Simulation summary

compound & symmetry & method & result \\
\hline
C32H30Si2 & P-1 & r2SCAN+rVV10 shifted to the HSE06 gap & n(589 nm) at 55° from the a axis 1.56; refractive index (589 nm, 37° from c) 1.79; n(589 nm) at 38° from the a axis 2.62 \\
C₅H₅NICl & P2₁/m & r2SCAN+rVV10 shifted to the HSE06 gap & index of refraction for b-polarized light (589 nm) 1.78; refractive index (589 nm, 32° from c) 1.98; n(589 nm) at 19° from the a axis 2.14 \\